First-principles data

DFT (r2SCAN) predicts that a neutral Ti vacancy (site 4 of 4) in HfTi9Ge6 (space group P312) (32-atom cell, from the pure elements) has a formation energy E_f of 2.38 eV.
DFT (PBEsol) predicts that WZnN₂ (space group #194) (remark: doubtful: the gap is so narrow that the bands may be inverted) has a directionally averaged hole effective mass (harmonic mean) of 0.653 mₑ.